| Formula | Space group | System | Theory | Workfunction [eV] |
|---|---|---|---|---|
| Sc3RuGa2 | P4/mmm | (101) surface, ending in ScGa over ScRu | DFT-r2SCAN | 3.4 |
| AlBaZn | Cmcm, no. 63 | (010) facet, Ba-terminated, with Zn beneath | r2SCAN+rVV10 | 2.4 |
| Tc2P3 | C2/m | (20-1) surface, ending in TcP over TcP | DFT-r2SCAN | 4.3 |
| Hf₂Ru₃Sb₂ | R3m, no. 160 | (01-12) facet, terminated by 2 Sb, with 2 Ru beneath | DFT-r2SCAN | 4.7 |
| 6H-BaFeO₃ | P6₃/mmc, no. 194 | (10-11) facet, BaO-terminated, with Fe beneath | DFT-r2SCAN | 2.9 |
| Al₃Co₂Fe₃ | R3m, no. 160 | (10-11) facet, Fe-terminated, with Fe and Co beneath | DFT-r2SCAN | 3.6 |
| AgLi₂Sn | F-43m, no. 216 | (111) facet, terminated by half a plane of Li, with Ag beneath | DFT-r2SCAN | 3.4 |
| NiSb3 | Im-3 | (100) surface, ending in Sb over Sb and Ni | DFT-r2SCAN | 4.6 |
| CsCl-type FeRh | - | (100) facet, terminated by half a plane of Fe, with Rh beneath | DFT-r2SCAN | 4.0 |
| MnPt5 | C2/m | (001) surface, ending in MnPt2 over 3 Pt | DFT-r2SCAN | 5.2 |
| Ag₈In | I4/mmm, no. 139 | (301) facet, Ag₈In-terminated, with Ag₈In beneath | DFT-r2SCAN | 4.5 |
| Fe₇N₂Sn | P4/mmm, no. 123 | (101) facet, Fe₂N-terminated, with 2 Fe beneath | DFT-r2SCAN | 4.1 |
| CsCl-type RuTa | - | (100) facet, Ru-terminated, with Ta beneath | DFT-r2SCAN | 4.1 |
| La2Zn6Ge3 | P-62m | (11-21) surface, ending in half a plane of Zn over Ge | DFT-r2SCAN | 4.3 |
| ordered Zr₀.₁₂₅Ti₀.₈₇₅N | Fm-3m, no. 225 | (110) facet, Ti₄N₄-terminated, with ZrTi₃N₄ beneath | DFT-r2SCAN | 3.1 |
| Np2Se5 | P42/nmc | (101) surface, ending in half a plane of Se over NpSe | DFT-r2SCAN | 5.2 |
| L12 CrPt3 | Pm-3m | (100) surface, ending in CrPt over 2 Pt and CrPt | DFT-r2SCAN | 4.9 |
| Cr₄CuMnSe₈ | F-43m, no. 216 | (311) facet, terminated by Cr (out of 3 Cr), with 2 Se (out of 3 Se) and Cr beneath | DFT-r2SCAN | 4.8 |
| half-Heusler GdPtSb | - | (111) facet, Gd-terminated, with Pt beneath | DFT-r2SCAN | 2.7 |
| GaIrRuY₂ | Imm2, no. 44 | (011) facet, terminated by half a plane of Ga, with Ir beneath | DFT-r2SCAN | 3.8 |
| Ni₂RhS₄ | Imma, no. 74 | (011) facet, Rh-terminated, with Ni beneath | DFT-r2SCAN | 4.3 |
| Al₁₆Rh₇Ti₆ | Fm-3m, no. 225 | (111) facet, terminated by 3 Al, with Al beneath | DFT-r2SCAN | 4.4 |
| In₃Ir | P4₂/mnm, no. 136 | (100) facet, terminated by half a plane of In, with IrIn₂ beneath | DFT-r2SCAN | 4.2 |
| Heusler AlCo₂Ta | - | (100) facet, terminated by half a plane of Co, with TaAl beneath | DFT-r2SCAN | 4.2 |